Simulation summary

DFT (r2SCAN) gives IrBi₆O₁₂ (space group R3̄, #148) a mean free path above which phonons carry half of the heat at 300 K (Boltzmann transport, r²SCAN) of 15.7 nm and a Γ_4ph/Γ_total of heat-carrying phonons at 300 K (r2SCAN, BTE) of 13.4 %.
r2SCAN+rVV10 gives PtNiS₂Cl₂ (space group P2/m, #10) a mean free path above which phonons carry half of the heat at 300 K (Boltzmann transport, r²SCAN) of 65.5 nm and a Γ_4ph/Γ_total of heat-carrying phonons at 300 K (r2SCAN, BTE) of 7.1 %.
DFT (r2SCAN) gives Cr₄MgCu₂S₈ (space group R3̄m, #166) a mean free path above which phonons carry half of the heat at 300 K (Boltzmann transport, r²SCAN) of 23.0 nm and a Γ_4ph/Γ_total of heat-carrying phonons at 300 K (r2SCAN, BTE) of 15.6 %.
r2SCAN+rVV10 gives PtNiS₂Br₂ (space group P3̄m1, #164) a mean free path above which phonons carry half of the heat at 300 K (Boltzmann transport, r²SCAN) of 121.9 nm and a Γ_4ph/Γ_total of heat-carrying phonons at 300 K (r2SCAN, BTE) of 6.3 %.
DFT (r2SCAN) gives Ba₂Si₃O₈ (space group P2₁, #4) a mean free path above which phonons carry half of the heat at 300 K (Boltzmann transport, r²SCAN) of 13.9 nm and a Γ_4ph/Γ_total of heat-carrying phonons at 300 K (r2SCAN, BTE) of 15.0 %.
DFT (r2SCAN) predicts that Zr₃Sr₄O₁₀ (space group Pbca, #61) has a mean free path above which phonons carry half of the heat at 300 K (Boltzmann transport, r²SCAN) of 23.7 nm, an isotopically pure average lattice thermal conductivity at 300 K (r2SCAN, BTE) of 2.21 W m-1 K-1 and a Γ_4ph/Γ_total of heat-carrying phonons at 300 K (r2SCAN, BTE) of 8.7 %.
DFT (r2SCAN) predicts that CoTmH₃ (space group Cmcm, #63) has a mean free path above which phonons carry half of the heat at 300 K (Boltzmann transport, r²SCAN) of 105.7 nm and a Γ_4ph/Γ_total of heat-carrying phonons at 300 K (r2SCAN, BTE) of 4.0 %.
DFT (r2SCAN) gives Be₂ZnS₃ (space group Fdd2, #43) a mean free path above which phonons carry half of the heat at 300 K (Boltzmann transport, r²SCAN) of 346.4 nm, an isotopically pure average lattice thermal conductivity at 300 K (r2SCAN, BTE) of 20.51 W m-1 K-1, a Γ_4ph/Γ_total of heat-carrying phonons at 300 K (r2SCAN, BTE) of 4.6 % and a lattice thermal conductivity enhancement on isotopic purification at 300 K (r2SCAN) of 3.4 %.